Calculated properties

Mo1 S2 Te2 W1 [P3̄m1]; rev-vdW-DF2; formation enthalpy: -0.50 eV atom⁻¹
Au2 Pd3 Sn2 [C2/m]; PET-OMAD-S (machine-learned potential); formation enthalpy: -0.36 eV atom⁻¹
Br1 Cs2 I3 Sn1 [Immm]; AM05 (remark: doubtful: it includes the strain energy of another functional's geometry); formation enthalpy: -1.45 eV atom⁻¹
CaMg2ZnN [P4/mmm]; GGA-PBEsol; formation enthalpy: -0.38 eV atom⁻¹
Fe2 S4 V1 [Cm]; TM (remark: doubtful: it includes the strain energy of another functional's geometry); formation enthalpy: -0.73 eV atom⁻¹
V3Te2 [I4/mmm]; PET-OMAD-S (machine-learned potential) (remark: doubtful: it includes the strain energy of another functional's geometry); formation enthalpy: -0.21 eV atom⁻¹
Cu1 Fe1 O1 [P4/nmm]; rVV10 (remark: not the ground state); formation enthalpy: -0.51 eV atom⁻¹
Pt2Au2Cu3 [P-1]; MACE-MPA-0 (machine-learned potential); formation enthalpy: -0.05 eV atom⁻¹